Simulation summary

Compound; Symmetry; Functional; Remark; Highest Γ-point phonon frequency [1/cm]
Ti2TeSe6; #12; rVV10; without LO-TO splitting; 264
intermetallic Sc5RhPd4; #123; SevenNet-0 (machine-learned potential); without LO-TO splitting; 195
ordered SnS0.25Se1.75; #8; PET-OMat-S+D3(BJ) (machine-learned potential); without LO-TO splitting; 277
ordered Cd0.4Hg0.2Zn0.4Se; #160; MACE-MPA-0 (machine-learned potential); without LO-TO splitting; 211
intermetallic Sc4Co2Au; #166; GGA-PBEsol; without LO-TO splitting; 267
intermetallic MgTiAu4; #123; GGA-PBEsol; without LO-TO splitting; 252
iron telluride (Fe2Te); #164; r2SCAN+rVV10; "doubtful; without LO-TO splitting"; 262
ordered Ta0.2Nb0.8Mn; #123; PET-OMat-S (machine-learned potential); without LO-TO splitting; 296
titanium rhodium silicide (TiRh2Si); #139; MACE-MPA-0 (machine-learned potential); without LO-TO splitting; 293
strontium ruthenium zinc phosphide (SrRuZnP); #129; GGA-PBEsol; without LO-TO splitting; 379
molybdenum chromium carbide (Mo3CrC4); #44; MACE-MPA-0 (machine-learned potential); without LO-TO splitting; 579
hafnium indium selenide (HfInSe2); #160; SevenNet-l3i5 (machine-learned potential); without LO-TO splitting; 209